AgGaMg2Se4 (Pmn21, #31) / r²SCAN / volume 25.6 Å³/atom
GeIrMgRh2Sn (Pnma, #62), (111) slab / r²SCAN / surface energy 1.44 J/m2
Ge2KPt5 (I4/mcm, #140) / r²SCAN / magnetic moment 0.00 μB/atom
N2WZn (P63mc, #186) / HSE / theoretical least direct gap 1.98 eV / theoretical band gap with spin-orbit coupling 0.56 eV